Simulation summary

We ran r²SCAN+U on cadmium manganese oxide (CdMn₃O₆) (R3) (remark: the magnetic order is undecided) and found that its largest atomic moment is 4.04 μB, its magnetisation is 1.19 T and its lead of parallel spins over the best other order is 1 meV per magnetic atom.
We ran r²SCAN+rVV10 on CFY (C2/m) and found that its volume is 14 Å³/atom.